{"compound": "orthorhombic SiB3(010) covered by cubic PbS(100)", "method": "r2SCAN+rVV10 with HSE06 band edges", "ΔEv (film relative to the substrate) [eV]": 0.74}
{"compound": "P21/m ZrSe3(001) on C2/c SrAl4O7(100)", "method": "r2SCAN+rVV10 with HSE06 band edges", "ΔEv (film relative to the substrate) [eV]": 0.75, "ΔEc (film relative to the substrate) [eV]": -3.89}
{"compound": "tetragonal InGaP2(112) [zincblende (110)] covered by cubic InP(110), coincidence cell 2", "method": "r2SCAN+rVV10 with HSE06 band edges", "remark": "not checked against measurements", "ΔEv (film relative to the substrate) [eV]": 0.03, "ΔEc (film relative to the substrate) [eV]": -0.37}
{"compound": "tetragonal ZnIn2Se4(100) covered by orthorhombic Mg2SiO4(101)", "method": "r2SCAN+rVV10 with HSE06 band edges", "ΔEv (film relative to the substrate) [eV]": -1.70, "ΔEc (film relative to the substrate) [eV]": 3.27}
{"compound": "P63/mmc InSe(0001) on P4/nmm LiOH(001)", "method": "r2SCAN+rVV10 with HSE06 band edges", "ΔEv (film relative to the substrate) [eV]": 0.61, "ΔEc (film relative to the substrate) [eV]": -4.46}
{"compound": "trigonal HfS2(0001) covered by cubic PrN(100)", "method": "r2SCAN+rVV10 with HSE06 band edges", "remark": "4f levels left out", "ΔEv (film relative to the substrate) [eV]": 1.33, "ΔEc (film relative to the substrate) [eV]": -0.09}
{"compound": "cubic ZrO2(111) covered by monoclinic As2Te3(001)", "method": "r2SCAN+rVV10 with HSE06 band edges", "ΔEv (film relative to the substrate) [eV]": 3.14, "ΔEc (film relative to the substrate) [eV]": -1.19}
{"compound": "cubic CdSe(110) covered by cubic AlP(110)", "method": "r2SCAN+rVV10 with HSE06 band edges", "ΔEv (film relative to the substrate) [eV]": 0.10, "ΔEc (film relative to the substrate) [eV]": 0.97}
{"compound": "tetragonal AlInAs2(100) [zincblende (110)] covered by TiO2(101) [I41/amd]", "method": "r2SCAN+rVV10 with HSE06 band edges", "ΔEv (film relative to the substrate) [eV]": -2.46, "ΔEc (film relative to the substrate) [eV]": -0.26}
{"compound": "orthorhombic Cs2S(001) covered by tetragonal Cu2CdSnS4(001)", "method": "r2SCAN+rVV10 with HSE06 band edges", "ΔEv (film relative to the substrate) [eV]": 0.15, "ΔEc (film relative to the substrate) [eV]": -1.99}
{"compound": "monoclinic PrCuS2(001) covered by cubic MgTe2(110)", "method": "r2SCAN+rVV10 with HSE06 band edges", "remark": "4f levels left out", "ΔEv (film relative to the substrate) [eV]": 0.06, "ΔEc (film relative to the substrate) [eV]": -0.26}
{"compound": "P-3m1 SrMg2As2(0001) on Amm2 BaTiO3(010)", "method": "r2SCAN+rVV10 with HSE06 band edges", "ΔEv (film relative to the substrate) [eV]": 3.09, "ΔEc (film relative to the substrate) [eV]": 1.44}
{"compound": "cubic InAs(110) covered by cubic MnS(100)", "method": "r2SCAN+rVV10 with HSE06 band edges", "ΔEv (film relative to the substrate) [eV]": 0.01, "ΔEc (film relative to the substrate) [eV]": 2.53}
{"compound": "tetragonal AgGaS2(110) covered by trigonal HfS2(0001)", "method": "r2SCAN+rVV10 with HSE06 band edges", "ΔEv (film relative to the substrate) [eV]": -0.41, "ΔEc (film relative to the substrate) [eV]": -0.83}
{"compound": "cubic Si(100) covered by cubic KCl(100)", "method": "r2SCAN+rVV10 with dielectric-dependent hybrid r2SCAN band edges", "remark": "this method missed its lab check", "ΔEv (film relative to the substrate) [eV]": -5.21, "ΔEc (film relative to the substrate) [eV]": 2.65}
{"compound": "I-42d CuInSe2(110) on I-42d CdGeAs2(110)", "method": "r2SCAN+rVV10 with HSE06 band edges", "remark": "not checked against measurements", "ΔEv (film relative to the substrate) [eV]": -0.35, "ΔEc (film relative to the substrate) [eV]": -0.06}